Computed values

crystal, space group, case, theory, electron work function [eV]
HfPt2Cu, Pmmn, "(100) surface, 9.1 Å film", DFT-PBEsol, 4.91